First-principles data

r²SCAN+rVV10 run on (2×1)-reconstructed Ge(100) surface with each dimer atom capped by a single Br, etch step (*Ge)2GeBr2 + HCl(g) → (*Ge)GeBr2Cl + *GeH (HCl breaking the Ge-Ge back bond; once the site has reacted with 1 Br2), computational cell spanning 1.28 nm² in the surface plane (remark: includes the strain of a crowded layer; its k-points omit Γ, so the gap may be too wide; one ligand starts as a bridge to another atom) finished: highest occupied orbital energy of the initial slab on the absolute vacuum scale = -5.96 eV, energy of the lowest unoccupied state of the initial slab, referenced to vacuum = -4.90 eV
r²SCAN+rVV10 run on AlN(10-10) with each topmost Al capped by one OH and each topmost N by one H, etch step *NH + HBr(g) → Br (held as an anion, near the surface but with no covalent bond to it) + *NH-H (HBr splitting its H-Br bond), computational cell spanning 0.93 nm² in the surface plane (remark: the surface is metastable, as it has a lower form) finished: highest occupied orbital energy of the initial slab on the absolute vacuum scale = -6.95 eV, energy of the lowest unoccupied state of the initial slab, referenced to vacuum = -1.85 eV